Simulation summary

Compound  Symmetry  System  Theory  Seebeck coefficient at 600 K (doping 1e+18 per cm³) [μV/K]  Seebeck coefficient at 600 K (doping 1e+19 per cm³) [μV/K]  Seebeck coefficient at 600 K (doping 1e+20 per cm³) [μV/K]  Seebeck coefficient at 600 K (doping 1e+21 per cm³) [μV/K]
Cs3BP2  C2/c  electrons  r²SCAN + SOC  -628  -430  -240  -81